Calculated properties

When Li5InO4 (C2/m) is calculated with r2SCAN meta-GGA (remark: doubtful), the directional harmonic mean hole mass ⟨1/m_h*⟩⁻¹ is 1.058 mₑ.
We ran r2SCAN meta-GGA on monoclinic Ag2GaBSe2S2 (C2, monoclinic) and found that its directional harmonic mean hole mass ⟨1/m_h*⟩⁻¹ is 0.764 mₑ, its highest zone-center phonon frequency of the computed cell is 621.7 cm^-1 and its enthalpy of mixing ΔH_mix from the I-4 end members Ag2GaBS4 and Ag2GaBSe4 is 1.795 meV per atom.